Within RPBE ΔSCF on r2SCAN+rVV10 geometries, a surface Co atom (bonded to H and 9 Co, and to Si of the adsorbate; 0.1 Å above the adsorbate-free surface's top heavy atom) beside reacted SiH(NMe2)3 (split into C6H18N3Si (on Co) and H (on Co)) on bare Co(0001) (coverage 1.19 per nm²) (remark: its lab check passed, but had no case like this; its calibration, in a metal, may not carry over; other products may be lower; about the mean of a spin-split line) is found to have a binding energy of the Co 2p3/2 photoemission line (zero at the Fermi level, calibrated using one measured line) of 778.27 eV.
Within r2SCAN ΔSCF on r2SCAN+rVV10 geometries, a surface Co atom (bonded to 7 Si, and to C of the adsorbate; 0.5 Å below the adsorbate-free surface's top heavy atom) beside intact adsorbed acetylacetone (enol) on bare CoSi2(111) slab whose topmost trilayer is Si–Co–Si (adsorbed at an areal density of 0.91/nm²) (remark: its lab check passed, but had no case like this; its calibration, in a metal, may not carry over) is found to have a binding energy of the Co 2p3/2 photoemission line (zero at the Fermi level, calibrated using one measured line) of 778.54 eV.